[TASK] O_i near the a-HfO2/a-Al2O3 interface, 5.1 Å from interface 2 in a-Al2O3, bonded to 2 O for q = +2 and to 3 Al for q = -2 (remark: one site in one model; shallow levels aren't counted; includes a wider rearrangement of the stack; the defect moves or rebonds away from this site; its depth differs with its charge): energetically favored charge state with the Fermi level at the top of the valence band of amorphous HfO2 = 2 e, thermodynamically stable charge state for EF at the a-HfO2 CBM = -2 e